LDA gives Ga4NP3 (space group Pmm2) a DOS within ~0.2 eV of EF of 0.014 states/eV per atom.
HSE predicts that cubic AgPdScZn (space group F-43m, no. 216) has a DOS within ~0.2 eV of EF of 0.428 states/eV per atom, a mean magnitude of the group velocity on the Fermi surface of 7.797 10⁵ m/s, a G_VRH of 28.81 GPa, a polycrystalline Young's modulus (Hill) of 79.28 GPa, a single-crystal elastic constant C11 of 125.1 GPa and a single-crystal elastic constant C12 of 97.19 GPa.
r²SCAN predicts that orthorhombic GeIrSiTi (space group Cmmm, no. 65) has a DOS within ~0.2 eV of EF of 0.664 states/eV per atom.
r²SCAN predicts that tetragonal MgPt2Ti (space group P4/mmm, no. 123) has a DOS within ~0.2 eV of EF of 0.374 states/eV per atom, a spin polarization P close to the Fermi level of 28.80 %, a largest atomic spin magnetic moment of 0.552 μB, a direction-averaged Drude plasma frequency of 4.871 eV, a ħω_p,ab of 4.285 eV and a Drude plasma energy ħω_p along the c axis of 5.872 eV.
r2SCAN+rVV10 gives hexagonal InMgZn6 (space group P-6m2, no. 187) (on the lattice of MgCu6In) a DOS within ~0.2 eV of EF of 0.262 states/eV per atom.
LDA gives HfRhCuZn (space group I-4m2) a DOS within ~0.2 eV of EF of 0.402 states/eV per atom and a mean magnitude of the group velocity on the Fermi surface of 2.509 10⁵ m/s.
vdW-DF3-opt1 gives rock-salt hafnium mononitride (space group Fm-3m, no. 225) a DOS within ~0.2 eV of EF of 0.301 states/eV per atom and a mean magnitude of the group velocity on the Fermi surface of 10.96 10⁵ m/s.
BEEF-vdW predicts that cubic CuPdV6 (space group Pm-3, no. 200) has a DOS within ~0.2 eV of EF of 1.572 states/eV per atom.
LDA gives tetragonal Ag2CuSbTe4 (space group I-42m, no. 121) (+2% uniaxial strain along [100]) a DOS within ~0.2 eV of EF of 0.453 states/eV per atom, an E(ε) − E(0) of 0.906 meV per atom and a uniaxial stress σ (positive in tension) of 0.504 GPa.
AM05 gives HgSnBiAs (space group I212121) a DOS within ~0.2 eV of EF of 0.151 states/eV per atom.
PBEsol+U gives cubic Mo6OSn2 (space group Fm-3m, no. 225) a DOS within ~0.2 eV of EF of 0.641 states/eV per atom.
GGA-PBEsol gives tetragonal Au2HfMg (space group P4/mmm, no. 123) a DOS within ~0.2 eV of EF of 0.703 states/eV per atom, a mean magnitude of the group velocity on the Fermi surface of 5.238 10⁵ m/s, a direction-averaged Drude plasma frequency of 6.341 eV, a ħω_p,ab of 6.616 eV, a Drude plasma energy ħω_p along the c axis of 5.752 eV and a direction-averaged ρλ of 8.556 10⁻¹⁶ Ω m².
GGA-PBEsol gives rhombohedral Ca2CuZn3 (space group R-3m, no. 166) a DOS within ~0.2 eV of EF of 0.546 states/eV per atom, a G_VRH of 30.39 GPa, a polycrystalline Young's modulus (Hill) of 77.85 GPa, a single-crystal elastic constant C11 of 101.7 GPa, a single-crystal elastic constant C12 of 37.80 GPa and a single-crystal elastic constant C13 of 37.67 GPa.
v2-sregTM predicts that orthorhombic CGe2Si2Zr (space group Imm2, no. 44) has a DOS within ~0.2 eV of EF of 0.321 states/eV per atom.
HSE03 gives trigonal C2Ge2Hf3Ti (space group P3m1, no. 156) (remark: doubtful) a DOS within ~0.2 eV of EF of 0.291 states/eV per atom.
LDA predicts that rhombohedral CSiTa2 (space group R-3m, no. 166) (on the lattice of Ta2GaC) has a DOS within ~0.2 eV of EF of 0.639 states/eV per atom and a mean magnitude of the group velocity on the Fermi surface of 5.173 10⁵ m/s.
r2SCAN+D3(BJ) predicts that monoclinic molybdenum diarsenide (space group C2/m, no. 12) has a DOS within ~0.2 eV of EF of 0.312 states/eV per atom.
r²SCAN gives InCu (space group Cmcm) a DOS within ~0.2 eV of EF of 0.332 states/eV per atom, a mean magnitude of the group velocity on the Fermi surface of 11.01 10⁵ m/s, a direction-averaged Drude plasma frequency of 8.484 eV and a direction-averaged ρλ of 8.769 10⁻¹⁶ Ω m².
HSE gives rhombohedral As2HfZn (space group R-3m, no. 166) a DOS within ~0.2 eV of EF of 0.177 states/eV per atom and a mean magnitude of the group velocity on the Fermi surface of 6.404 10⁵ m/s.
HSE predicts that orthorhombic Au7Cu (space group Fmmm, no. 69) has a DOS within ~0.2 eV of EF of 0.234 states/eV per atom.
LDA gives tetragonal NbNi2Si2 (space group P4/mbm, no. 127) a DOS within ~0.2 eV of EF of 0.611 states/eV per atom.
LDA gives B2 RuTi (space group Pm-3m, no. 221) (+6.75% shear strain between [001] and [110]) a DOS within ~0.2 eV of EF of 0.260 states/eV per atom, a mean magnitude of the group velocity on the Fermi surface of 7.394 10⁵ m/s, an E(ε) − E(0) of 18.55 meV per atom and a shear stress component of 6.495 GPa.
WC predicts that W2AuPd3 (space group Pmm2) has a DOS within ~0.2 eV of EF of 0.529 states/eV per atom.
mBEEF gives tetragonal CuPt2W (space group P4/mmm, no. 123) a DOS within ~0.2 eV of EF of 0.427 states/eV per atom and a mean magnitude of the group velocity on the Fermi surface of 5.969 10⁵ m/s.
GGA-PBEsol gives tetragonal Ir5Ni (space group P4/mmm, no. 123) (-2% biaxial strain in the (110) plane) a DOS within ~0.2 eV of EF of 0.994 states/eV per atom, an E(ε) − E(0) of 21.57 meV per atom and a mean in-plane stress (negative in compression) of -13.44 GPa.
r2SCAN+D3(BJ)-ATM predicts that MgPd2Cd (space group Fm-3m) (on the lattice of MgPd2Cu) has a DOS within ~0.2 eV of EF of 0.356 states/eV per atom, a mean magnitude of the group velocity on the Fermi surface of 8.650 10⁵ m/s, a direction-averaged Drude plasma frequency of 7.828 eV and a direction-averaged ρλ of 8.221 10⁻¹⁶ Ω m².
mBEEF gives tetragonal Mg2Pt3Zr (space group P4/mmm, no. 123) (remark: doubtful) a DOS within ~0.2 eV of EF of 0.424 states/eV per atom.
HSE predicts that tetragonal ScSiZr2 (space group I-4m2, no. 119) has a DOS within ~0.2 eV of EF of 0.781 states/eV per atom and a mean magnitude of the group velocity on the Fermi surface of 3.002 10⁵ m/s.
revTPSS gives tetragonal Cu3Ni (space group I4/mmm, no. 139) (on the lattice of Cu3Al) a DOS within ~0.2 eV of EF of 0.523 states/eV per atom, a mean magnitude of the group velocity on the Fermi surface of 4.948 10⁵ m/s and a largest atomic spin magnetic moment of 0.000 μB.
rVV10 predicts that cubic GeW7 (space group Pm-3, no. 200) has a DOS within ~0.2 eV of EF of 0.508 states/eV per atom.
r2SCAN-L gives orthorhombic GeRu4Si3Sr2 (space group Amm2, no. 38) (at 10 GPa) a DOS within ~0.2 eV of EF of 0.371 states/eV per atom.
HSE gives tetragonal AgAl5Pd4 (space group P4/mmm, no. 123) a DOS within ~0.2 eV of EF of 0.257 states/eV per atom.